{"formula": "N on O's site in amorphous InGaZnO4 of low density (5.24 g/cm³)", "case": "at an O site originally bonded to Ga at 1.82 Å, In at 2.15 Å, In at 2.19 Å", "xc": "HSE06 (relaxed in HSE06)", "remark": "a learned potential made the glass; not checked against measurements, and a related check on crystals missed; one site in one model", "effective correlation energy U [eV]": 0.97}